Computed values

reaction H2* → 2 H* on Si-terminated CoSi2(111) precovered with 10.8 H per nm², 1.12 nm² cell by r2SCAN+rVV10//rev-vdW-DF2 (remark: not checked against measurements) => reaction energy (each species adsorbed separately) -0.62 eV
amorphous InGaZnO₄ cooled from the melt at 3 K/ps, In atom (bonded to 5 O; 3.80 Å from the defect) at interstitial H (charge -1; as H on metal; nearest metals In at 1.8 Å, Zn at 2.5 Å, Ga at 2.9 Å, In at 3.1 Å and Ga at 3.1 Å) by r2SCAN meta-GGA (remark: such values missed their lab check, which had only other elements; a learned potential made the glass; usually not the lowest form at this charge; includes a lasting rearrangement of the glass) => quadrupole coupling C_Q of ¹¹⁵In -223 MHz, field-gradient asymmetry η 0.76